Sc3Cu4Ge2Si2 (Immm) / DFT (r2SCAN) / Drude plasma energy 3.2 eV / root mean square electron velocity on the Fermi surface 0.59 ×10⁶ m/s / spin-summed density of states at the Fermi energy 0.17 per eV per atom / electron-phonon coupling parameter λep 0.13 / λtr 0.14 / λtr-weighted median phonon energy 22 meV
palladium telluride Pd3Te2 (R32) / DFT (r2SCAN) / Drude plasma energy 3.7 eV / root mean square electron velocity on the Fermi surface 0.59 ×10⁶ m/s / logarithmic average phonon frequency ω_log 13 meV / α²F(ω)/ω-weighted RMS phonon energy 15 meV / λ⟨(ħω)²⟩ 47 meV² / λ-weighted median phonon energy 14 meV
La-Al compound LaAl4 (I4/mmm) / DFT (r2SCAN) / Drude plasma energy 5.1 eV / root mean square electron velocity on the Fermi surface 0.64 ×10⁶ m/s / spin-summed density of states at the Fermi energy 0.51 per eV per atom / electron-phonon coupling parameter λep 0.53 / λtr 0.54 / λtr-weighted median phonon energy 14 meV
η-AuSn4 (Ccce) / PBEsol + spin-orbit coupling / Drude plasma energy 5.2 eV / root mean square electron velocity on the Fermi surface 0.76 ×10⁶ m/s / logarithmic average phonon frequency ω_log 7.0 meV / α²F(ω)/ω-weighted RMS phonon energy 9.4 meV / λ⟨(ħω)²⟩ 63 meV² / λ-weighted median phonon energy 6.9 meV